Computed values

crystal  space group  system  functional  plasma frequency of the Drude term [eV]
Cu24MgAl7S32  P-43m  wavelength: 555, thickness: 200  r2SCAN, from the optical spectrum  2.77
Ni2V8O15  C2/c  -  r2SCAN, from the optical spectrum  0.63
Li17Mg5Pd7Ge7Te4  R3m  -  r2SCAN+rVV10, from the optical spectrum  3.31
NaSrCa2Nb4O12  Pmmn  -  r2SCAN, from the optical spectrum  4.09
Fe3Al4Ti9N16  P3m1  wavelength: 555, thickness: 200  r2SCAN, from the optical spectrum  2.48
Li5Ge4  Amm2  wavelength: 633, thickness: 10  PBEsol, from the optical spectrum  7.50
TiTaN2  P63/mmc  -  r2SCAN, from the optical spectrum  4.36
Mg4Cu4InSn3  P-43m  -  r2SCAN, from the optical spectrum  5.75
Li19Cu2Zn3Si8  P-4  wavelength: 633, thickness: 10  PBEsol, from the optical spectrum  4.62
Mg6NiPd5  P-3m1  -  r2SCAN, from the optical spectrum  6.83
In4GeTe5  I4/m  -  r2SCAN+rVV10, from the optical spectrum  4.55
ZnB4N4  P-3m1  -  r2SCAN+rVV10, from the optical spectrum  3.30
FeCo6Ga5  Cmmm  -  r2SCAN, from the optical spectrum  3.77
Cu2In6O5Br5  Cmcm  -  r2SCAN, from the optical spectrum  2.24
Sc2NF2  P-3m1  -  r2SCAN, from the optical spectrum  3.97
Zr6BeAl3C8  Pm  -  r2SCAN+rVV10, from the optical spectrum  3.86
TiRu7O16  Immm  -  r2SCAN, from the optical spectrum  2.16
Ba2Au3Zn  Fmmm  -  r2SCAN, from the optical spectrum  4.12
BaPd  P63/mmc  -  r2SCAN, from the optical spectrum  2.03
TiNb3S8  P2/m  -  r2SCAN, from the optical spectrum  2.82
Mg2AlTi9N12  P2/m  -  r2SCAN, from the optical spectrum  4.21
Na2Ba2O  P63/mmc  -  r2SCAN, from the optical spectrum  2.05
Cu4Si  P213  -  r2SCAN, from the optical spectrum  3.54
KBa3Bi3SnO12  R-3m  -  r2SCAN+rVV10, from the optical spectrum  2.29